Task: estimate the r2SCAN on HSE06 geometries result for the point defect Fe$_{\mathrm{i}}$ in 4H-SiC (4H polytype, charge 0, spin 1, about C3v symmetry, nucleus: C with 1 Fe at 1.83 Å and 4 Si at 1.84 to 2.05 Å, 1.83 Å from the atom with the most spin).
Answer: integrated spin magnetization in the atom's Voronoi volume 0.267 electrons

Q: What does DD-PBE0 on HSE06 geometries give for the point defect Ni$_{\mathrm{Si}}$ in Si (charge -2, spin 1, about C3v symmetry, nucleus: Si with 4 Si at 2.33 to 2.36 Å, 3.75 Å from the atom with the most spin, mean of 3 alike)?
A: The integrated spin magnetization in the atom's Voronoi volume is 0.021 electrons.

Task: estimate the r2SCAN on HSE06 geometries result for a Ti$_{\mathrm{Hf}}$-V$_{\mathrm{O}}$ pair in monoclinic HfO$_{2}$ (P2$_{1}$/c, no. 14) (charge -2, spin 1, on the O site with 4 Hf at a mean 2.20 Å, about C1 symmetry, nucleus: Hf with 6 O at 2.05 to 2.26 Å, 3.25 Å from the atom with the most spin).
Answer: integrated spin magnetization in the atom's Voronoi volume 0.049 electrons